* SiH3CH3* → SiH2CH3* + H* on Si-terminated TiSi(210) (b < c < a): rev-vdW-DF2 (remark: not checked against measurements) reaction energy (each species adsorbed separately) -0.16 eV
* the reaction CH3CHCH3* → CH3CCH3* + H* on Si-terminated tetragonal WSi2(112): optB88-vdW//rev-vdW-DF2 (remark: not checked against measurements) reaction energy (each species adsorbed separately) 0.57 eV
* CCH2CH2C* → CCH2CHC* + H* on Ru(0001): optB88-vdW//rev-vdW-DF2 (remark: not checked against measurements) reaction energy (each species adsorbed separately) -0.11 eV
* CH3NHCH2* → CH3NHCH* + H* on Cu(111): r²SCAN+rVV10//rev-vdW-DF2 (remark: not checked against measurements) reaction energy (each species adsorbed separately) 0.43 eV
* the reaction Al(C2H5)I* → AlI* + C2H5* on Al-terminated γ-TiAl(110): optB88-vdW//rev-vdW-DF2 (remark: this method puts whole depositions too far uphill) reaction energy (each species adsorbed separately) 0.32 eV
* CH3CH* → CH2CH* + H* on Mo(110): r²SCAN+rVV10//rev-vdW-DF2 (remark: not checked against measurements) reaction energy (each species adsorbed separately) -0.75 eV
* α-AlF3(01-12) at its fivefold site, ligand transfer F* + GaCl3 → Cl* + GaFCl2, which hands Cl to a top Al atom (originally bonded to 5 F), 1.92 nm² cell: HSE06-D3(BJ)//r²SCAN+rVV10 (remark: not checked against measurements; the ligand ends on another atom) reaction energy (from the separated reactants to the separated products) 0.68 eV
* reaction MoCpN* → MoN* + (Cp)* on Mo/N-terminated β-Mo2N(001): rev-vdW-DF2 (remark: this method puts whole depositions too far uphill) reaction energy (each species adsorbed separately) 0.62 eV
* decomposition of chemisorbed or physisorbed CO2 to surface-bound CO and O on Co/Si-terminated CoSi2(110): RPBE//rev-vdW-DF2 (remark: not checked against measurements) reaction energy (each species adsorbed separately) -1.85 eV
* SiCl2(ads) → SiCl(ads) + Cl(ads) on C54-TiSi2(131) (Si/Ti termination, a < b < c): rev-vdW-DF2 (remark: not checked against measurements) reaction energy (each species adsorbed separately) -0.21 eV
* OH-terminated amorphous SiO2 (4.1 OH nm⁻²), reaction [C2F3O2]* + Mo(CO)6 → [C2F3O2]Mo(CO)5* + CO at a full inhibitor layer of CF3COOH (bound by CF3COOH + OH* → C2O2F3* + H2O; 3.4 per nm²), less one molecule per cell,, 1.45 nm² cell: optB88-vdW//r²SCAN+rVV10 (remark: not checked against measurements; one patch of a glass that a learned potential made; the separated products may be too high; the slab has a lower form) reaction energy (from the separated reactants to the separated products) 0.67 eV
* a-Si3N4 surface bearing 4.3 NH2 groups and 4.3 NH groups per nm², reaction NH2* + EtOH → OEt* + NH3 (EtOH = ethanol), 1.16 nm² cell: HSE06-D3(BJ)//r²SCAN+rVV10 (remark: not checked against measurements; its edge-sharing tetrahedra may be unusually reactive; one patch of a glass that a learned potential made; the slab has a lower form) reaction energy (from the separated reactants to the adsorbed products) -1.20 eV, reaction energy (from the separated reactants to the separated products) -0.69 eV, desorption energy of the gaseous product 0.51 eV